Computed values

Si: silicon with 2 Si and 1 Sn added, structure cb4231 / PBEsol / total energy change from the initial state -2.11 eV
HfO2: the (−111) surface of monoclinic HfO2 with 2 Cl, 2 F and 2 H added, structure 38bf9e / PBEsol / total energy change from the initial state -0.59 eV
SiC: 4H-SiC with 1 O added, and 2 C and 1 Si removed, in charge state +2, structure 61d6f5 / PBEsol / total energy change from the initial state -0.09 eV